Simulation summary

- trigonal ordered HgSe0.5S0.5 [P3m1, trigonal]: r2SCAN+rVV10 formation energy -0.20 eV per atom
- cubic ordered CdTe0.75Se0.25 [P-43m, cubic], F_Se center, growth conditions giving the lowest defect formation energy: r2SCAN+rVV10 with HSE06 band edges formation energy with Fermi level at valence band top (charge +1) 0.40 eV, formation energy with Fermi level at valence band top (charge -1) 2.87 eV
- monoclinic ZnGaInO4 [P2/m, monoclinic], (v_Ga–N_O) defect complex, atomically ordered alloy: PBE0 (remark: v_Ga can rearrange into a lower defect) binding energy (positive if they attract) (N_O(0) + v_Ga(-3) → N_O–v_Ga(-3)) -0.21 eV
- monoclinic BaPtP2O8 [C2/m, monoclinic], (11-2) slab, O-terminated, with O and O beneath, from the bulk band edges: HSE06 hybrid DFT ionization potential 8.00 eV
- quadruple perovskite Ru4Cu3LaO12, v_Ru^0 center, Ru-rich conditions: r2SCAN meta-GGA unrelaxed formation energy 3.59 eV, change of net moment 2 μB
- RhSbAs [P21/c], Se on As's site, in the growth that favours it most: r2SCAN with HSE06 band edges (remark: further charges may be stable) formation energy with Fermi level in mid gap 0.23 eV
- cubic ordered CdTe0.25Se0.75 [P-43m, cubic], (210) slab, terminated by half a plane of Se, with Cd, Te (out of TeSe) and Cd beneath, from the bulk band edges: r2SCAN+rVV10 ionization potential 6.36 eV
- AgCd2AlS4 [I-42m], N on S's site: r2SCAN with HSE06 band edges transition level above valence band (0/-1) 0.90 eV, transition level below conduction band (0/-1) 1.57 eV